{"formula": "Ge12Si3Sn", "sg": "P3m1", "case": "neutral tin on the germanium site (site 3 of 12), 64-site supercell, all Δμ = 0 relative to the elemental phases", "xc": "PET-OMat-S (machine-learned potential)", "E_f [eV]": 0.23}